Within r²SCAN with HSE06 band edges, Ni3Ga on a SiGe(100) substrate (remark: this method failed its lab check) is found to have an electron barrier of 0.84 eV and a hole barrier of 0.19 eV. amorphous AlTaO4 deposited on Ge7Sn was studied in DFT-r2SCAN (remark: a learned potential made the glass; this method failed its lab check), where its insulator density equals 5.260 g/cm³ and its insulator's optical permittivity equals 3.216. an InP/InAsP (P fraction 0.875) heterostructure (substrate: InP(110)) was studied in HSE06 + spin-orbit coupling, where its electron barrier from the first layer into the second equals -0.042 eV, its hole barrier from the first layer into the second equals -0.099 eV, its theoretical first layer's gap equals 1.384 eV and its theoretical second layer's gap equals 1.244 eV. Within HSE06 + spin-orbit coupling, an In0.5625Ga0.4375As0.9375Sb0.0625/AlAsSb (Sb fraction 0.5) heterostructure (substrate: InP(001)) is found to have an electron barrier from the first layer into the second of 0.920 eV, a hole barrier from the first layer into the second of 0.130 eV, a theoretical first layer's gap of 0.516 eV and a theoretical second layer's gap of 1.566 eV.